DFT results

Task: estimate the r2SCAN+rVV10 result for a shorted capacitor of tetragonal (P4mm) PbZr0.5Ti0.5O3 (001) between Pd(001) electrodes (16 cation planes thick, ending in (Zr,Ti)O2 below and PbO above, ordered alloy, fcc Pd strained to fit the film, single domain, polarized toward the top interface) (remark: not checked against measurements).
Answer: out-of-plane polarization ratio P_mid-film/P_bulk 102 %